Simulation summary

| compound | space group | theory | remark | result |
|---|---|---|---|---|
| Cr2 F6 Tl1 | C2, No. 5 | r²SCAN+U | - | highest magnetic moment on any atom 3.08 μ_B; volume magnetization μ0M 0.00 T; E(lowest non-FM order) − E(FM) -6 meV per magnetic atom |
| Ni4 Se2 Si1 | P2₁/m, No. 11 | r²SCAN+rVV10 | the magnetic order is undecided | highest magnetic moment on any atom 0.68 μ_B; volume magnetization μ0M 0.01 T; absolute spin polarisation at the Fermi level 6 % |